rSCAN run on CdZn, thin film exposing the (11-20) face, film thickness ~9 Å finished: work function = 4.08 eV